DFT results

When GaCr4Se8 (space group No. 216) is calculated with DFT-r2SCAN (remark: doubtful: it includes the strain energy of another functional's geometry), the energy of formation is -0.5 eV per atom.

We ran DFT-PBEsol on gamma-Li3PS4 and found that its energy of formation is -1.0 eV per atom.

When ZnGd3C (space group No. 221) is calculated with SevenNet-0 (machine-learned potential), the energy of formation is -0.3 eV per atom.

We ran DFT (LDA) on Pb3MgO4 (space group No. 107) (remark: doubtful: it includes the strain energy of another functional's geometry) and found that its energy of formation is -1.6 eV per atom.

We ran SCAN on Ge2SiN4 (space group No. 9) (remark: doubtful: it includes the strain energy of another functional's geometry) and found that its energy of formation is -0.5 eV per atom.

When ReMoW2Se8 (space group No. 6) is calculated with DFT-PBEsol (remark: doubtful: it includes the strain energy of another functional's geometry), the energy of formation is -0.5 eV per atom.

When ordered AlP0.5As0.5 (space group No. 115) is calculated with DFT (LDA), the energy of formation is -0.6 eV per atom.

When WV2C3 (space group No. 139) is calculated with DFT-PBE, the energy of formation is -0.3 eV per atom.

We ran DFT-PBE on HgZnTe2 (space group P-4m2) and found that its energy of formation is -0.3 eV per atom.

We ran rSCAN on MoSSe (space group No. 164) (remark: doubtful: it includes the strain energy of another functional's geometry) and found that its energy of formation is -0.9 eV per atom.

When WZn6O8 (space group No. 225) is calculated with DFT (LDA), the energy of formation is -1.5 eV per atom.

We ran TPSS on Cu2NBr (space group No. 5) (remark: doubtful: it includes the strain energy of another functional's geometry) and found that its energy of formation is 0.4 eV per atom.

When MoCsF3 (space group No. 221) is calculated with SCAN (remark: doubtful: it includes the strain energy of another functional's geometry), the energy of formation is -2.0 eV per atom.

We ran rVV10 on GeSiC2 (space group P-6m2) and found that its energy of formation is 0.5 eV per atom.

When ordered SbP1.5As0.5Ga (space group No. 6) is calculated with MACE-MPA-0 (machine-learned potential), the energy of formation is -0.1 eV per atom.

When ZnLiAgS2 (space group No. 119) is calculated with SevenNet-0 (machine-learned potential), the energy of formation is -0.5 eV per atom.